Calculated properties

bare Cu(100), surface Cu atom (bonded to H and 8 Cu, and to Si of the adsorbate; 0.1 Å above the adsorbate-free surface's top heavy atom; Cu-Cu 2.47 to 2.68 Å, Cu-adsorbate Si 2.38 Å; one of 2 alike) beside reacted SiH4 (split into SiH2 (on Cu) and 2 × H (on Cu)), coverage 0.99 per nm²
functional: r2SCAN on r2SCAN+rVV10 geometries
remark: other products may be lower
ground-state q_Bader(Cu): 0.04 e
Bader charge of Cu with the core hole (hole charge included): 0.55 e

Nb4N3 (I4/mmm, tetragonal), interstitial copper atom (Cu_i)
functional: r2SCAN
q_Bader(Cu): -1.06 e
μ(Cu): 0.0 μB
V_rel: 11.0 Å3
closest Cu-Nb contact: 2.32 Å

TaC (Fm-3m), Cu migration by the vacancy mechanism, on C's site, paired with a vacancy of C
functional: r2SCAN
net atomic charge of Cu from Bader analysis, lowest-energy state: -1.08 e
magnetic moment of the copper atom in the minimum-energy configuration: 0.0 μB
defect relaxation volume in the ground state: 7.2 Å3
shortest Cu-Ta distance in the lowest-energy state: 2.40 Å

vanadium nitride (P-6m2, hexagonal), vacancy-mediated migration of copper, replacing vanadium, with a vanadium-site vacancy as its partner
functional: r2SCAN
remark: a structure wasn't relaxed in its final electronic state
net atomic charge of Cu from Bader analysis, lowest-energy state: 0.70 e
magnetic moment of the copper atom in the minimum-energy configuration: 0.0 μB
defect relaxation volume in the ground state: -0.8 Å3
shortest Cu-N distance in the lowest-energy state: 2.11 Å
shortest Cu-V distance in the lowest-energy state: 2.59 Å

tantalum hemicarbide (P-3m1, trigonal), copper hopping between interstitial positions
functional: r2SCAN
net Bader charge of the Cu atom in the transition state: -0.52 e
magnetic moment of Cu at the transition state: 0.0 μB
relaxation volume ΔV_rel at the transition state: 17.0 Å3
shortest Cu–C separation in the transition-state geometry: 1.96 Å
shortest Cu–Ta separation in the transition-state geometry: 2.16 Å

amorphous MgAl2O4 with one added Cu atom, q = -1, average of the lowest-energy sites of the cells
functional: r2SCAN
remark: a learned potential made the glass
QTAIM charge of Cu: -0.62 e
total magnetic moment: 0 μB

gallium arsenide (F-43m, cubic), interstitial Cu at the intrinsic stacking fault on (111), charge state +1
functional: r2SCAN (VASP)
Bader charge on Cu at the most stable fault site: 0.2 e
minimum Cu–As separation for the most stable site within the fault: 2.411 Å
copper Bader net charge away from the fault (bulk-like site): 0.3 e
shortest nearest-neighbour distance d(Cu–As) at a site remote from the fault: 2.489 Å

an extra Cu atom in amorphous CaMgSi2O6, charge -1, mean over cells' lowest sites
functional: r2SCAN
remark: a learned potential made the glass
QTAIM charge of Cu: -0.06 e
total magnetic moment: 0 μB

an extra Cu atom in amorphous HfSiO4, charge +1, mean over cells
functional: r2SCAN
remark: a learned potential made the glass
QTAIM charge of Cu at the start of migration: 0.74 e
total magnetization at the starting point of the migration path: 0 μB
nearest-neighbor distance of Cu in the initial state of migration: 1.89 Å
elastic strain energy of the glass network at the start of migration: 0.58 eV

an extra Cu atom in amorphous Ta4N, relaxed from the largest voids, mean over sites
functional: r2SCAN
remark: a learned potential made the glass
Q_B(Cu) at the TS of the lowest-E_a hop: -0.94 e
QTAIM atomic volume of Cu at the saddle point of the hop with the smallest migration barrier: 15.8 Å3
magnetic moment of Cu at the saddle point of the jump with the lowest migration barrier: 0.0 μB
first-neighbor distance of Cu at the saddle of the hop with the lowest activation energy: 2.42 Å

NbN (P-6m2), Cu on N's site
functional: r2SCAN
q_Bader(Cu): -0.78 e
μ(Cu): 0.21 μB
V_rel: 10.2 Å3
closest Cu-Nb contact: 2.33 Å
closest Cu-N contact: 2.91 Å

RhAl (Pm-3m), Cu on Rh's site at the antiphase boundary on (110), with a shift of 1/2[1-11], after sliding sideways from the ideal structure
functional: r2SCAN
QTAIM charge of Cu in the site adjacent to the fault plane: -0.69 e
d_min(Cu–X) at the site nearest the fault plane, X = any neighboring atom: 2.59 Å
copper Bader net charge away from the fault (bulk-like site): -0.88 e
Cu nearest-neighbour distance far from the fault plane: 2.569 Å
ΔV_rel at a site remote from the fault plane: -0.2 Å3

tantalum disilicide (P6222, hexagonal), copper dopant on a silicon site (Cu_Si)
functional: r2SCAN
q_Bader(Cu): -0.32 e
μ(Cu): 0.0 μB
V_rel: 1.2 Å3
closest Cu-Si contact: 2.48 Å
closest Cu-Ta contact: 2.66 Å

amorphous HfAl2O5 with one added Cu atom, q = +1, average of the lowest-energy sites of the cells
functional: r2SCAN
remark: a learned potential made the glass
QTAIM charge of Cu: 0.68 e
total magnetic moment: 0 μB

Ta-site Cu in amorphous TaN, averaged over sites
functional: r2SCAN
remark: a learned potential made the glass
QTAIM charge of Cu: 0.45 e
Bader region volume of the Cu atom: 11.5 Å3
magnetic moment per Cu atom: 0.0 μB
separation of the copper atom from its closest neighbor: 1.96 Å

cadmium sulfide (P63mc, hexagonal), interstitial Cu at the I2 stacking fault on (0001), charge state +1
functional: r2SCAN
Bader charge on Cu at the most stable fault site: 0.45 e
nearest-neighbour distance of Cu at the lowest-energy site in the fault: 2.32 Å
copper Bader net charge away from the fault (bulk-like site): 0.44 e
Cu nearest-neighbour distance far from the fault plane: 2.31 Å

amorphous WO3 with one added Cu atom, q = +2, average of the lowest-energy sites of the cells
functional: r2SCAN
remark: a learned potential made the glass
QTAIM charge of Cu: 1.36 e
total magnetic moment: 1 μB

one Cu atom on substrate-free monolayer 1H-MoS2 with a Mo-centred vacancy complex that includes all six S neighbours, three from each face, at its final position after adsorption
functional: r2SCAN+rVV10
QTAIM charge of Cu: -0.13 e
Hirshfeld magnetic moment of Cu: 0.25 μB
total magnetic moment: 5 μB
shortest copper–molybdenum distance: 2.99 Å